Crystal & Symmetry & System & Theory & Remark & Result \\
\hline
Au(111) (clean surface) & - & ordered monolayer of the phosphonic acid C8H19O3P (R-PO(OH)2 → RPO3* + H2, R = octyl) & rev-vdW-DF2 & this kind of calculation missed its lab check; without the herringbone reconstruction & surface density that minimises the energy per adsorbed molecule (3.43, 3.92 and 4.58 compared) 3.92 molecules/nm² \\
the reaction CHOH* → COH* + H* on Si-terminated tetragonal MoSi2(112) & - & - & optB88-vdW//rev-vdW-DF2 & the same calculation in rev-vdW-DF2 missed its lab check; the surface itself rearranges & E$_a$ from the adsorbed reactant 1.13 eV \\
HfSiO4 & I41/amd & vacancy of Hf next to interstitial H, charge 0, spin 1/2, about C1 symmetry & DD-PBE0 on HSE06 geometries & this charge is never the stable one & sum of H atomic spin populations 0.00 electrons; sum of Hf atomic spin populations -0.01 electrons; sum of O atomic spin populations 1.01 electrons; sum of Si atomic spin populations -0.01 electrons \\
one Ag atom adsorbed on 6% biaxially tensile-strained free-standing monolayer h-BN with a single B vacancy & - & - & RPBE on r2SCAN+rVV10 geometries & the same calculation in r2SCAN+rVV10 missed its lab check & binding strength at the deepest site, measured from the isolated atom (positive if bound) 3.21 eV; relative energy of the permeation transition state (reference: isolated atom) -2.36 eV; energy relative to an adatom on the pristine sheet at its deepest site -3.40 eV; transition-state energy for passing through the sheet, relative to an adatom on the pristine sheet -2.55 eV \\
H interstitial in amorphous Ga-Zn-O (Ga:Zn = 1:1) & - & charge +1, as a hydroxyl whose O is bonded to Ga at 1.86 Å, Zn at 2.02 Å, with the next O 1.77 Å from H & r²SCAN & a learned potential made the glass; this method's wavenumbers just missed their lab check & harmonic O–H bond-stretching wavenumber 3283 cm^-1; O–H distance 0.986 angstrom; net Bader charge of H 0.60 e \\
Si(100)-(2×1), with one OH and one H on each dimer, and every OH on the same side of the row & - & O atom (in C5H8O2; bonded to H and C; accepting an H bond from O, donating an H bond to O) of reacted acetylacetone (enol) (inserted into a surface Si-Si bond), coverage 0.85 per nm² & r2SCAN ΔSCF on r2SCAN+rVV10 geometries & not checked against measurements; other products may be lower & core-level O 1s binding-energy shift (relative to O bonded to H and C in gaseous Hacac) -1.07 eV; initial-state part of the O 1s shift (relative to O bonded to H and C in gaseous Hacac) 0.26 eV; final-state (screening) part of the O 1s shift (relative to O bonded to H and C in gaseous Hacac) -1.33 eV \\
a-InGaZnO$_4$ & - & O atom (bonded to 1 In, 1 Ga and 1 Zn; to 1 In, 1 Ga and 2 Zn without the defect; 3.67 Å from the defect) at an O vacancy (charge +2; the missing O was bonded to 1 In, 1 Ga and 1 Zn; nearest metals In at 2.2 Å, Ga at 2.4 Å, Zn at 2.7 Å, Zn at 2.8 Å and In at 3.2 Å) & r²SCAN & not checked against measurements; a learned potential made the glass; without the cell's charged background, about 0.2 eV higher per unit of positive charge; with the core hole its sign may differ & initial-state O 1s core-level shift (CLS) from the mean O binding energy in the defect-free film -0.11 eV; O 1s binding energy shift in the initial-state approximation, relative to the same atom without the defect -0.33 eV \\
(2×2)-O/Ru(0001) (0.25 ML, hcp hollow) & - & surface Ru atom (bonded to O and 9 Ru, and to C of the adsorbate; 1.1 Å below the adsorbate-free surface's top heavy atom; one of 2 alike) beside reacted RuCpEt(CO)2 (split into C7H5O2Ru (on Ru) and C2H5 (on Ru)), coverage 0.99 per nm² & r2SCAN ΔSCF on r2SCAN+rVV10 geometries & its lab check passed, but had no case like this; other products may be lower & Ru 3d5/2 BE (vs. E$_F$, one-point calibration to experiment) 280.21 eV; E$_B$(Ru 3d5/2) − E$_B$(substrate Ru 3d5/2) 0.21 eV; initial-state Ru 3d5/2 chemical shift referenced to the substrate signal 0.20 eV; Ru 3d5/2 final-state shift vs. the substrate line 0.01 eV \\
SiC & F-43m & coherent twin boundary on (111), a rotation twin & LDA on r2SCAN geometries & - & change in electron potential energy across the fault in the direction of the cation face 0.122 eV \\
monoclinic HfO2 & P21/c & N on O's site next to Ti on Hf's site, charge +3, at a 3-fold site of O, C1 symmetry & RPBE at r2SCAN's lattice & the structure may be metastable in r2SCAN & average distance between the defect N atom and 2 neighboring O atoms 1.456 angstrom \\
SiH$_4$/NiO(100), clean surface & - & coverage 0.73 per nm², intact & HSE06-D3//r2SCAN+rVV10 & not checked against measurements; no Hubbard U & adsorption energy E$_{ads}$ (negative = exothermic) -0.80 eV \\
process [SnCl$_2$(OH)$_2$(H$_2$O)$_2$](aq) → [SnCl$_2$(OH)$_2$(H$_2$O)](aq) (octahedral singlet to trigonal bipyramidal singlet) & - & balanced by liquid water & PBE0-D3(BJ)/SMD//B3LYP-D4 with no outer waters & not checked against measurements & standard Gibbs energy change (ΔG°, 25 °C) 3.7 kJ mol⁻¹ \\
rock-salt magnesia & - & C$_\text{Mg}$ defect, charge -2, 2 unpaired electrons, C relaxed off the site, like an interstitial beside a vacancy & GGA-PBEsol & - & C–O distance (4th to 5th nearest O among the neighbors of C and of its initial site) 2.87 angstrom; radial force constant for the 4th to 5th shortest C–O contacts (counting O atoms neighbouring C or its unrelaxed site) 1.4 eV/Å²; d(C–O) for the 6th closest O atom among the neighbours of C and of its initial site 3.65 angstrom; C–O stretching force constant for the 6th nearest O among the neighbors of C and of its initial site -0.1 eV/Å² \\
Ga adatom on a free-standing 1T-HfS$_2$ monolayer with a nearest-neighbour S divacancy across the layer, one vacancy in the top and one in the bottom face & - & where it lands & r2SCAN+rVV10 & - & q$_{Bader}$(Ga) 0.20 e; nearest-neighbour Ga–S distance 2.68 angstrom; nearest-neighbour Ga–Hf distance 3.16 angstrom \\
wurtzite zinc(II) oxide & - & Si$_\text{Zn}$ defect, charge +2, no free-carrier scattering, 1e20 defects/cm³, averaged over directions & PBEsol (partly with r2SCAN force constants) + T-matrix and Boltzmann transport & the same calculation in r2SCAN missed its lab check on dopants that give free carriers & LTC at 300 K with the defect modelled solely by its mass difference ΔM 43.0 W m⁻¹ K⁻¹ \\
a-Ga$_2$O$_3$ & - & Ga atom (neighbours O at 1.84, 1.86 and 1.89 Å; H at 1.81 Å; nearest metal Ga at 2.73 Å; 1.75 Å from the defect) at an O vacancy holding one H (charge 0; as H on metal; the missing O was bonded to 3 Ga; nearest metals Ga at 1.7 Å, Ga at 1.8 Å, Ga at 1.9 Å, Ga at 3.3 Å and Ga at 3.3 Å) & HSE06 on r2SCAN geometries & a learned potential made the glass; this form is never the stable one in HSE06 & atomic s spin population ρ$_s$ in the PAW sphere 0.018 electrons; p spin population ρ$_p$ inside the atom's PAW sphere 0.023 electrons; spin-up minus spin-down d occupation in the atom's PAW sphere 0.014 electrons \\
methylated a-SiO$_2$ (SiOCH model) with 2.8 Si-CH$_3$ and 1.4 OH per nm² & - & reaction OH* + OctPO3H2 → C8H18O3P* + H2O (OctPO3H2 = octylphosphonic acid), 2.90 nm² cell & rev-vdW-DF2//r2SCAN+rVV10 & r2SCAN+rVV10 missed its lab check on barriers; one patch of a glass that a learned potential made; the slab may have a lower form & transition-state energy relative to the adsorbed state 0.79 eV; TS energy relative to separated reactants -0.59 eV \\
step AlH$_3$I* + Cu* → AlH$_2$I* + CuH* on the Al-terminated (001) facet of the θ phase of CuAl$_2$ & - & - & harmonic transition-state theory on RPBE//rev-vdW-DF2 & the surface itself rearranges & log10 of the forward rate constant in s⁻¹ at 200 °C, per site at unit coverages 11.7; log10 of the forward rate constant in s⁻¹ at 300 °C, per site at unit coverages 12.0; log10 of the forward rate constant in s⁻¹ at 400 °C, per site at unit coverages 12.2 \\
gas-phase elimination of atomic oxygen from AsO$_2$Cl⁺ yielding AsOCl⁺ & - & - & ωB97M-V//ωB97X-D3(BJ) & not checked against measurements; unsure, as CCSD(T) disagrees & dissociation energy at 0 K 1.80 eV \\
bare (110) face of tungsten & - & reaction WCl5 → WCl5* (between the inhibitors) at a full inhibitor layer of bis(dimethylamino)dimethylsilane (bound by SiMe2(NMe2)2 → SiC4H12N* + C2H6N*; 1.3 per nm²), 1.48 nm² cell & r2SCAN+rVV10 & not checked against measurements; the top may be a constrained point on the way into the layer & TS energy relative to separated reactants -1.45 eV \\
the aqueous cleavage of the Si-C bond of Si(OSiH3)(OH)2-CH3 (a cluster model of a low-k organosilicate) by acid hydrolysis with H3O⁺ & - & 3 further explicit waters, etchant at 1 mol/L, an alternative to the lowest path found, direct path with no adduct & PBE0-D3(BJ)/SMD//B3LYP-D4 & this method missed its lab check; probably too high, as the hydronium must stay beside the bond & Δ‡G at 25 °C (greatest increase from the reactants or any preceding local minimum) 181.4 kJ mol⁻¹ \\
diamond (carbon) & - & Te$_\text{C}$ defect & HSE & this charge state isn't settled & closest tellurium–carbon distance, charge state +1 1.89 angstrom; magnitude of the Te displacement from its lattice site for defect charge +1 0.13 angstrom; closest tellurium–carbon distance, charge state 0 1.91 angstrom; magnitude of the Te displacement from its lattice site for defect charge 0 0.23 angstrom; closest tellurium–carbon distance, charge state -1 1.98 angstrom; magnitude of the Te displacement from its lattice site for defect charge -1 0.57 angstrom \\
Zn substituting for one Si atom at a depth of 1.4 Å in Si-terminated RhSi(011) (MnP structure) & - & axes b < a < c & rev-vdW-DF2 & - & height of Zn relative to the top atomic plane of the clean surface -1.43 angstrom; off-centre displacement of the zinc atom 0.08 angstrom; shortest Zn–Rh distance 2.48 angstrom; shortest Zn–Si distance 2.53 angstrom; q$_{Bader}$(Zn) 0.29 e; maximum host-atom displacement Δr$_{max}$ 0.16 angstrom \\
hydrolytic Si–F scission in Si(OH)$_2$F-F by H$_3$O⁺ under acidic aqueous conditions & - & 3 further explicit waters, etchant at 1 mol/L, associative path & DLPNO-CCSD(T)/CBS//B3LYP-D4 plus ωB97M-V/SMD solvation & this method missed its lab check; probably too high, as the hydronium must stay beside the bond & Δ‡G at 25 °C (greatest increase from the reactants or any preceding local minimum) 102.1 kJ mol⁻¹; decadic logarithm of the Eyring–Polanyi rate per bond in s⁻¹ at 25 °C with etchant at 1 mol dm⁻³ -5.1 \\
isolated neutral Zn–Ru atom pair & - & lowest electronic state found, spin-unrestricted & scalar-relativistic r2SCAN & - & S² expectation value at an internuclear distance of 0.3 Å 0.00; S² expectation value at an internuclear distance of 0.35 Å 0.00; S² expectation value at an internuclear distance of 0.4 Å 2.01; S² expectation value at an internuclear distance of 0.45 Å 0.00; S² expectation value at an internuclear distance of 0.5 Å 0.00; S² expectation value at an internuclear distance of 0.6 Å 0.00 \\
CrB-type strontium monosilicide & - & axes c < a < b & r2SCAN + Boltzmann transport with electron-phonon scattering & this method missed its lab check on Hall coefficients for a constant mean free path; so anisotropic that a polycrystal's value can lie far from the mean; the functionals disagree on the Hall coefficient's sign & ordinary low-field Hall coefficient R$_H$ for B ∥ a at 295 K (negative for electrons) -18.5 ×10⁻¹⁰ m³/C; weak-field ordinary Hall coefficient at 295 K with the magnetic field along the b axis 24.5 ×10⁻¹⁰ m³/C; initial slope dρ_H/dB of the ordinary Hall resistivity at 295 K for B ∥ c (negative if electron-like) -2.34 ×10⁻¹⁰ m³/C; direction-averaged initial slope dρ_H/dB of the ordinary Hall resistivity at 295 K (negative if electron-like) 1.23 ×10⁻¹⁰ m³/C \\
intermediate in the insertion channel leading to MoO(SiCl$_3$)Cl$_2$ in the gas-phase MoOCl$_3$ + SiCl$_2$ reaction & - & doublet, with both the old and the new bonds & ωB97X-D3(BJ) & - & scissile Mo–Cl bond distance 2.57 angstrom; Mayer bond order of the Mo–Cl bond broken in the reaction 0.48; molybdenum–silicon distance for the bond that the reaction forms 2.45 angstrom; Mo-Si MBO (bond formed on reaction) 0.91; silicon–chlorine distance for the bond that the reaction forms 2.15 angstrom; Si-Cl MBO (bond formed on reaction) 0.87 \\
indium gallium oxide (amorphous, 1 In per 5 Ga) & - & hydroxyl's O at interstitial H (charge +1) & LAK on r2SCAN geometries & such values missed their lab check; a learned potential made the glass; some sites include a lasting rearrangement of the glass & ¹⁷O C_Q magnitude (mean of 8 sites) 6.22 MHz; 8-site minimum of the magnitude of C_Q = eQV_zz/h for O-17 4.91 MHz; maximum magnitude of the ¹⁷O quadrupolar coupling constant C_Q over 8 sites 7.38 MHz; 1σ dispersion in the magnitude of C_Q (e²qQ/h) for ¹⁷O over 8 sites 0.90 MHz; size of the quadrupole coupling C_Q of ¹⁷O (mean over the 4 sites where it's bonded to 2 Ga) 6.61 MHz; average magnitude of C_Q = e²qQ/h for ¹⁷O over the 3 sites with a bonding environment of 1 In and 1 Ga 5.92 MHz \\
interstitial H in the Rh(100) subsurface & - & 1.7 H atoms/nm², most stable site 2.15 to 4.3 Å deep & BEEF-vdW on rescaled rev-vdW-DF2 geometries & the same calculation in rev-vdW-DF2 missed its lab check on pure metals & absorption energy of H relative to ½ H$_2$(g) (negative = exothermic) 0.44 eV; E$_{rel}$ with respect to H_ads 0.75 eV \\
hydroxylated α-Al$_2$O$_3$ (0001) facet with bridge-bonded OH at a surface concentration of 15.3/nm² & - & C atom (in C10H14IrO4; bonded to 3 H and C; one of 4 alike) of the adsorbed product of the step O-H* + Ir(acac)3 → O-Ir(acac)2* + Hacac, coverage 0.73 per nm² & PBEsol ΔSCF on r2SCAN+rVV10 geometries & its lab check passed, but had no case like this; the product may have lower forms & C 1s XPS peak position on a binding-energy scale zeroed at the adsorbate-free surface's vacuum level and calibrated with one measured line 289.25 eV \\
Ce-alloyed polar Pca2₁ HfO$_2$ with Ce on 18.8% of cation sites & - & stress-free, one quasi-random Hf26Ce6O64 cell & DFT-LDA & not checked against measurements & average high-frequency dielectric constant ε$_∞$ 5.68 \\
MoOCl$_4$/TiN(100), clean surface & - & coverage 0.86 per nm², intact & r2SCAN+rVV10 & partly dissociated, with a bond stretched by over 18% & shortest Cl-Ti bond length between adsorbate and surface 2.42 angstrom; shortest Mo-N bond length between adsorbate and surface 2.21 angstrom; shortest O-Ti bond length between adsorbate and surface 1.75 angstrom; maximum change in Mo–O bond length upon adsorption 0.352 angstrom; maximum change in Mo–Cl bond length upon adsorption 0.206 angstrom \\